InGa3SbAs3 (Pm, monoclinic)
functional: DFT-PBEsol
shear modulus (Hill average): 33.20 GPa
Young's modulus (Hill average): 84.08 GPa
highest zone-centre vibration of the computed cell: 254.1 cm⁻¹
energy of mixing from InGa3Sb4 and InGa3As4 in the Pm structure: 4.184 meV/atom
Poisson's ratio (Hill average): 0.267
Vickers hardness (empirical estimate): 5.013 GPa